Calculations on the CCC_ad → C2_ad + C$_{ad}$ step on the Si-terminated IrSi(011) slab (bulk cell with b < a < c) with r2SCAN+rVV10//rev-vdW-DF2 (remark: the same calculation in rev-vdW-DF2 missed its lab check) yield an intrinsic activation energy of the surface step, from the adsorbed reactant of 1.93 eV.

Calculations on the reaction SiH3(NiPr2) → SiH2(NiPr2)* + H* (SiH3(NiPr2) = (diisopropylamino)silane) at a full inhibitor layer of butanethiol (bound by BuSH → C4H9S* + ½ H2; 5.9 per nm²), less one molecule per cell, on bare molybdenum(110) (simulation cell cross-section 1.54 nm²) with rev-vdW-DF2//r2SCAN+rVV10 (remark: not checked against measurements; the top may be a constrained point on the way into the layer) yield a transition-state energy referenced to the reactants at infinite separation of 0.93 eV.

With HSE06, we obtain for interstitial H in amorphous In-Zn oxide (In:Zn = 2:1) (168-atom sample no. 6, Fermi level at the conduction band minimum, against ½H2) (remark: a learned potential made the glass; not checked against measurements) an E$_f$ at the most stable site (q = +1) of -1.26 eV and a formation energy at the energetically preferred site for net charge -1, taking only the hydride form for the -1 state of 1.17 eV.

With r2SCAN on HSE06 geometries, we obtain for $\mathrm{Pt_{i}}$ in beta-silicon nitride (P6$_3$/m) (charge +1, spin 1/2, about Ci symmetry, nucleus: Si with 4 N at 1.71 to 1.77 Å, 2.84 Å from the atom with the most spin, mean of 2 alike) (remark: the isotropic part lacks core polarization) an isotropic HFCC of ²⁹Si of -1.05 MHz and a ²⁹Si dipolar hyperfine coupling T (A∥ = a$_{iso}$ + 2T) of -0.56 MHz.

Calculations on the reaction [C2H3O2]* + Mo(PhEt)2 → [C2H3O2]Mo(PhEt)* + PhEt (Mo(PhEt)2 = bis(ethylbenzene)molybdenum) at a full inhibitor layer of acetic acid (bound by AcOH + OH* → C2H3O2* + H2O; 5.4 per nm²) on OH-terminated amorphous Al$_2$O$_3$ (7.2 OH nm⁻²) (simulation cell cross-section 1.11 nm²) with optB88-vdW//r2SCAN+rVV10 (remark: not checked against measurements; one patch of a glass that a learned potential made; the reference layer relaxed to a lower form; the slab has a lower form) yield a reaction energy to the fully separated products, referenced to the separated reactants of 0.79 eV.

Calculations on the gas-phase reaction GaCl2(O2CH) → GaCl2 + O2CH with a collision-limit estimate on r2SCAN-D4//PBE0-D3(BJ) (remark: not checked against measurements) yield a log10 of an upper bound on the high-pressure rate constant in s⁻¹ at 200 °C of -24.4, a log10 of an upper bound on the high-pressure rate constant in s⁻¹ at 300 °C of -16.7 and a log10 of an upper bound on the high-pressure rate constant in s⁻¹ at 400 °C of -11.3.

Calculations on zinc-blende-type AlN alloyed with Dy at a cation fraction of 16.7% (fully relaxed, single Al$_{40}$Dy$_8$N$_{48}$ SQS) with PBEsol (remark: the same calculation in HSE06 missed its lab check; 4f levels left out) yield a calculated band gap (counting any defect levels) of 2.83 eV.

Calculations on the ligand transfer F* + GeCl4 → Cl* + GeFCl3, which hands Cl to a top Zr atom (originally bonded to 6 F) on β-ZrF$_4$(100) surface (1.54 nm^2 surface supercell) with rev-vdW-DF2//r2SCAN+rVV10 (remark: r2SCAN+rVV10 missed its lab check on barriers) yield an activation barrier relative to the adsorbed state of 0.68 eV, an energy of the TS referenced to the separated reactants of 0.30 eV, a transition-state energy relative to the adsorbed products of 0.30 eV and an effective barrier including desorption, defined as the largest rise from any state to a later state of 0.77 eV.

With ωB97M-V//ωB97X-D3(BJ), we obtain for the breakup of the free negative ion TeHCl⁻ into TeH and Cl⁻ fragments (remark: not checked against measurements) a D(0 K) of 0.58 eV.

With a collision-limit estimate on ωB97M-V//PBE0-D3(BJ), we obtain for the gas-phase reaction WO2I2 → WOI2 + O (remark: not checked against measurements; unsure, as CCSD(T) disagrees) a log10 of an upper bound on the high-pressure rate constant in s⁻¹ at 200 °C of -53.1, a log10 of an upper bound on the high-pressure rate constant in s⁻¹ at 300 °C of -40.7 and a log10 of an upper bound on the high-pressure rate constant in s⁻¹ at 400 °C of -32.0.

With r2SCAN ΔSCF on r2SCAN+rVV10 geometries, we obtain for a Se atom (bonded to 3 Rh of the surface) of reacted H2Se (split into Se (on Rh) and 2 × H (on Rh)) on bare Rh(111) (coverage 1.01 per nm²) (remark: its lab check passed, but had no case like this; its calibration, in a metal, may not carry over; other products may be lower) a Se 3d5/2 core-electron binding energy (CEBE) from E$_F$ on a scale anchored to one measured line of 54.03 eV.

With r2SCAN, we obtain for substitutional Mn on Ni sites at the (110) twin boundary of MnP-type NiSi (replacing the most tightly squeezed nickel atom, one solute atom for every 0.68 nm²) (remark: not checked against measurements) a ΔE$_{seg}$ from a substitutional site in bulk NiSi (negative = attractive) of -0.02 eV.

Calculations on the reaction Hf(NMe2)4 → C8H23HfN4* + H* (by C-H scission; Hf(NMe2)4 = tetrakis(dimethylamido)hafnium) at a full inhibitor layer of butylphosphonic acid (bound by BuPO3H2 → PC4H10O3* + ½ H2; 5.4 per nm²), less one molecule per cell, on bare copper(111) (surface cell area 1.48 nm², p = 10 Pa) with transition-state theory on rev-vdW-DF2//r2SCAN+rVV10 (remark: not checked against measurements; a surface atom is drawn up, over an unknown barrier; from a constrained structure, not a true saddle; the final products' energy is unknown; the inhibitors move aside, over an unknown barrier; the reference layer relaxed to a lower form; with estimated vibrations) yield a log10 of net reaction events per site per second at 150 °C, disregarding competing reactions of -38.7, a log10 of net reaction events per site per second at 250 °C, disregarding competing reactions of -32.3 and a log10 of net reaction events per site per second at 350 °C, disregarding competing reactions of -28.0.

Calculations on a Ga atom (bonded to 4 O; 3.77 Å from the defect) at interstitial H (charge +1; as a hydroxyl; nearest metals Ga at 2.5 Å, Ga at 2.5 Å, Ga at 2.7 Å, Ga at 3.3 Å and Ga at 3.5 Å) in amorphous ternary oxide containing indium and gallium in a mole ratio of 1 to 2 with r2SCAN (remark: such values missed their lab check; a learned potential made the glass) yield a NQCC C_Q for Ga-71 of -12.0 MHz and an EFG asymmetry parameter η of 0.52.

Calculations on the reaction SiH2Cl2(g) → SiH2Cl* + Cl* (dissociative adsorption) at two neighbouring top atoms (bare Si and bare Si) on otherwise H-passivated 4H-SiC(0001) (periodic surface cell, 0.98 nm²) with RPBE//r2SCAN+rVV10 (remark: not checked against measurements; its electronic state is in doubt) yield an adsorption energy of the reactant before it reacts (negative values mean binding) of 0.17 eV and an overall reaction energy, from the separated reactants to the product of -1.99 eV.

Calculations on the reaction SiBr2Cl* → SiBrCl* + Br* on Si-terminated hexagonal MoSi2(10-11) with harmonic transition-state theory on rev-vdW-DF2 (remark: this method missed its lab check on barriers; the surface itself rearranges) yield a log10 k$_f$(200 °C) in s⁻¹ of 11.5, a log10 k$_f$(300 °C) in s⁻¹ of 11.7, a log10 k$_f$(400 °C) in s⁻¹ of 11.9 and a base-10 logarithm of the per-site reverse rate constant in s⁻¹ at 300 °C and unit coverages of 3.6.

With optB88-vdW//r2SCAN+rVV10, we obtain for the reaction aniline → C6H6N* + H* (by C-H scission) on bare WC(0001), ending in W (0.88 nm² cell) (remark: not checked against measurements) an energy change from isolated reactants to adsorbed products, surface annealed of -2.88 eV.

Calculations on the aqueous cleavage of the Sb-O bond of Sb(OH)2-OSb(OH)2 (a cluster model of the native oxide of a III-V compound of Sb) by HF (1 M etchant, 3 more waters treated explicitly, associative channel) with ωB97M-V/SMD//B3LYP-D4 (remark: this method missed its lab check; in ωB97M-V/SMD it lies below a neighboring minimum, so is no barrier from that side) yield a Gibbs energy change at 25 °C on going from the separated reactants to transition state 1 (Sb-F formation accompanied by 2 H transfers) of 28.2 kJ mol⁻¹.

With transition-state theory on optB88-vdW//r2SCAN+rVV10, we obtain for the reaction aniline → C6H6N* + H* (by C-H scission) on bare ruthenium(0001) (surface cell area 1.01 nm², p = 10 Pa) (remark: r2SCAN+rVV10 missed its lab check on sticking probabilities; assumes that the H is carried off) a log10 of net reaction events per site per second at 150 °C, disregarding competing reactions of 3.1, a log10 of net reaction events per site per second at 250 °C, disregarding competing reactions of 4.3, a log10 of net reaction events per site per second at 350 °C, disregarding competing reactions of 4.3 and a log10 of net reaction events per site per second at 450 °C, disregarding competing reactions of 4.3.

With harmonic transition-state theory on RPBE//rev-vdW-DF2, we obtain for the reaction IrH(CO)4* + O* → IrH(CO)3* + CO2* on Ir(111) (remark: only an estimate, as no saddle converged; a reactant or product has no intact minimum) a base-10 logarithm of the per-site reverse rate constant in s⁻¹ at 300 °C and unit coverages of 0.7.

With r2SCAN on r2SCAN+rVV10 geometries, we obtain for reacted Si2H6 (split into 2 × SiH (on Ru) and 4 × H (on Ru)) on pristine RuAl (110) facet (areal coverage of 1.00 per square nanometer) (remark: other products may be lower) a work function after adsorption of 4.63 eV.

With r2SCAN-D4//PBE0-D3(BJ), we obtain for the gas-phase reaction SnMe3(OiPr) → SnMe3(OH) + propene (remark: not checked against measurements) a ΔH(298 K) of reaction of 63.8 kJ mol⁻¹.

Calculations on the etch step (*O)3SnF + HCl(g) → (*O)2SnClF···*OH (HCl adding across the Sn-O back bond; Sn in place of the reacting Si atom) on α-cristobalite SiO2(101) with 4.9 single silanols per nm² (1.63 nm² cell) with rev-vdW-DF2//r2SCAN+rVV10 (remark: r2SCAN+rVV10 missed its lab check on barriers) yield an activation barrier relative to the adsorbed reactants of 0.24 eV, a ΔE‡ measured from the separated reactants of -0.23 eV and a ΔE‡_rev of 0.74 eV.

With HSE06 + one-dimensional multiphonon theory, we obtain for Li on Zn's site next to a vacancy of O in InGaZnO4 (P2/m) (with its cations ordered, on the O site with 3 In + 1 Zn neighbours at a mean 2.12 Å, net spin 1 μB at charge 0 and 0 μB at charge -1) (remark: one charge is never the lowest (negative U); such values missed their lab check badly, and real capture can be far faster) a direct nonradiative multiphonon electron capture cross section at room temperature, initial charge state 0 of 1.2e-15 cm², a direct nonradiative multiphonon electron capture cross section at T = 150 K, initial charge state 0 of 5.9e-17 cm², a direct nonradiative multiphonon electron capture cross section at T = 450 K, initial charge state 0 of 4.2e-15 cm², a C$_n$ (300 K, direct multiphonon capture, defect charge q = 0 before capture) of 2.9e-08 cm³/s and an apparent activation energy for thermally activated electron capture, from σ$_n$(T) near 300 K, capture at charge 0 of 0.09 eV.

Calculations on a neutral Pb atom on Si's site in biaxially strained H-passivated Si(001)-2×1 (ε = −3.0%) (slab area 2.22 nm² per cell) with rev-vdW-DF2//r2SCAN+rVV10 (remark: r2SCAN+rVV10 missed its lab check) yield a segregation energy from the ninth atomic layer to the sixth atomic layer (negative if favourable) of -0.02 eV.

Calculations on NbPSe (Immm) (r2SCAN structure, axes a < b < c) with r2SCAN + spin-orbit coupling + Boltzmann transport with a constant relaxation time (remark: the same calculation in r2SCAN missed its lab check on Hall coefficients for a constant mean free path; a component's sign depends on the scattering that is assumed; so anisotropic that a polycrystal's value can lie far from the mean) yield an initial slope dρ_H/dB of the ordinary Hall resistivity for B ∥ a at 295 K (negative if electron-like) of 2.04 ×10⁻¹⁰ m³/C, an ordinary Hall coefficient R$_0$ at 295 K in a weak field parallel to b (negative for electron-like carriers) of -3.50 ×10⁻¹⁰ m³/C, a low-field ordinary Hall coefficient R$_H$ at 295 K for B ∥ c of -2.64 ×10⁻¹⁰ m³/C and an ordinary R$_H$ at 295 K (low-field limit, directional average, negative if electron-like) of -1.36 ×10⁻¹⁰ m³/C.

With RPBE + Boltzmann transport with electron-phonon scattering, we obtain for Li2AuSn (F-43m) (remark: the same calculation in r2SCAN missed its lab check) an electron-phonon resistivity ρ$_e$-ph at T = 295 K of 13.1 μΩ-cm and a λ$_{mfp}$ at 295 K, from ρλ/ρ$_e$-ph of 9.50 nm.

With B2GP-PLYP-D3(BJ)//ωB97X-D3(BJ), we obtain for the gas-phase dissociation GaMe(OH)2 → Ga(OH)2 + CH3 (remark: not checked against measurements) a BDE at 0 K of 3.20 eV.

With r2SCAN, we obtain for orthorhombic antipolar Hf$_{0.5}$Zr$_{0.5}$O$_2$ (space group No. 61, Pbca) containing aluminum on 6.25% and tantalum on 6.25% of its cation sites (fully relaxed, single Hf$_{14}$Zr$_{14}$Al$_2$Ta$_2$O$_{64}$ SQS) (remark: not checked against measurements) a ΔE relative to the polar Pca2_1 phase of 10.7 meV per formula unit.

Calculations on h-BN-like bulk AlN (layers kept flat) with 8.33 cat.% In overall and alternating In-containing and In-free basal planes (σ = 0, Al$_{44}$In$_4$N$_{48}$ supercell) with PBEsol (remark: not checked against measurements) yield an a of 3.334 Å and a c-axis lattice parameter of 4.242 Å.

Calculations on the [TaOF(OH)$_4$]²⁻ dianion in the aqueous phase (six-coordinate octahedral, total spin 0) with B3LYP-D4/C-PCM with no outer waters yield a distance from the most positive H to its bonded O atom of 0.967 Å, a zero point energy E$_{ZP}$ of 141.5 kJ mol⁻¹ and a tantalum coordination number (CN) of 6.

Calculations on the reaction Ta((CH3)3CN)* → Ta(CH3C(CH2)(CH3)N)* + H* on Si-terminated TaSi2(10-12) with optB88-vdW//rev-vdW-DF2 (remark: this method puts whole depositions too far uphill) yield a Δ$_r$E for separately adsorbed species of -0.02 eV.